Calculated properties

Task: estimate the r2SCAN result for hydrogen interstitial defect in a-In-Ta-O, In/Ta = 5/1 (q = +1, O–H group with O–In = 2.17, 2.19 Å and H···O = 1.79 Å to the next O) (remark: a learned potential made the glass; this method's wavenumbers just missed their lab check).
Answer: harmonic O-H stretch wavenumber 3239 cm-1, O-H bond length 0.991 Å and Bader charge of H 0.61 e

Q: What does r2SCAN give for H_i defect in amorphous In-Sn-Zn oxide, cation ratio In:Sn:Zn = 4:1:1 (q = -1, H attached to an O that binds In at 2.23 Å, 2.24 Å and 2.57 Å, with the second-nearest O 2.46 Å from H) (remark: a learned potential made the glass; this method's wavenumbers just missed their lab check)?
A: The harmonic O-H stretch wavenumber is 3706 cm-1, the O-H bond length is 0.968 Å and the Bader charge of H is 0.55 e.